Calculated properties

| Crystal | Symmetry | System | Method | Remark | Result |
|---|---|---|---|---|---|
| Fe9Ge(010) | C2/m | 7.9 Å film | r²SCAN | - | work function 4.73 eV |
| Ta3Mo | I4/mmm | (100) surface, 6.9 Å film | HSE06 | - | theoretical band gap 0.00 eV |
| Nb3Mo2CrC6 | C2/m | - | r²SCAN | doubtful: it includes the strain energy of another functional's geometry | formation energy -0.06 eV/atom |
| ScTiSi | P4/nmm | - | r²SCAN | - | volume 18.2 Å³/atom |
| AgCuAu2Sn2 | Cmme | (110) surface, 5.3 Å film | HISS | doubtful: it includes the strain energy of another functional's geometry | surface energy 0.62 J/m2 |
| Ca2ScPd4Ge3 | P-4m2 | Ge(Pd)^× (site 1 of 3), 30-atom cell, from the pure elements | PBEsol | - | formation energy 0.92 eV |
| SbTeCl | P3m1 | Te(i)^×, 27-atom cell | HSE06+D3(BJ) | - | theoretical widest gap near the Fermi level 0.635 eV; theoretical gap between filled and empty levels 0.635 eV |
| HfZrS2Te2 | - | sheet | PBEsol | - | work function 5.04 eV |